DFT results

formula, space group, system, theory, remark, result
c-In₂O₃, -, "sulfur replacing oxygen, charge +3, spin 1/2, about C1 symmetry, nucleus: In with 6 O at 2.11 to 2.22 Å, 4.84 Å from the atom with the most spin", DFT-HSE06, this charge is never the stable one, e²Qq/h of ¹¹⁵In -110 MHz; asymmetry parameter of the electric-field-gradient (EFG) tensor 0.44; net unpaired spin inside the atomic Voronoi polyhedron 0.000 electrons; s contribution to the site's PAW-sphere spin magnetisation -0.003 electrons; d-orbital spin population in the atom's PAW sphere 0.004 electrons
InGaZnO4, P2/m, "interstitial O, Ga and Zn ordered in rows, charge -1, spin 1/2, about Cs symmetry, nucleus: In with 7 O at 2.17 to 2.36 Å, 3.94 Å from the atom with the most spin", PBEsol on HSE06 geometries, this charge is never the stable one; the state is in doubt, e²Qq/h of ¹¹⁵In 172 MHz; net unpaired spin inside the atomic Voronoi polyhedron 0.001 electrons